monoclinic NbWTi2O8 (P2/m) was studied in DFT-PBEsol, where its density of states within about 0.4 eV of the Fermi level equals 0.489 states/eV per atom.
Within DFT-PBEsol, rhombohedral ordered Sn0.3Si0.7 (R3m) (-0.75% biaxial strain in the (0001) plane) is found to have a density of states within about 0.2 eV of the Fermi level of 0.073 states/eV per atom, an energy relative to the unstrained cell of 1.341 meV/atom and a mean in-plane stress, positive in tension of -1.166 GPa.